DFT results

[r²SCAN] Th3SnO7 in P4/nmm: high-frequency dielectric constant ε_∞ (r2SCAN) = 4.97
[r²SCAN] Zn2SiS4 in I-4: high-frequency dielectric constant ε_∞ (r2SCAN) = 5.33